Simulation summary

SeO2 (P2_12_12_1), electron carriers by r2SCAN+SOC → Seebeck coefficient at 900 K and a carrier concentration of 1e+18 cm⁻³ -804 μV K⁻¹, Seebeck coefficient at 900 K and a carrier concentration of 1e+19 cm⁻³ -605 μV K⁻¹, Seebeck coefficient at 900 K and a carrier concentration of 1e+20 cm⁻³ -407 μV K⁻¹, Seebeck coefficient at 900 K and a carrier concentration of 1e+21 cm⁻³ -212 μV K⁻¹
double perovskite NaLa2TaO6 by HSE06 → high-frequency dielectric constant ε∞ 3.95, refractive index 1.99, birefringence 0.058, electronic zero-frequency reflectivity R(0) 0.109, electronic polarisability 16.4 Å³ per formula unit
Na3HoCl6 (P2_1/c) by r2SCAN+rVV10 → sodium phonon band centre 140 cm⁻¹, holmium phonon band centre 109 cm⁻¹, chlorine phonon band centre 152 cm⁻¹
Ba3SeS2 (P-3m1) by r2SCAN+rVV10 → formation energy per atom -2.43 eV atom⁻¹